First-principles data

r2SCAN predicts that Cs2MgSn (P3121) has a net magnetic moment of 0.00 μB/atom.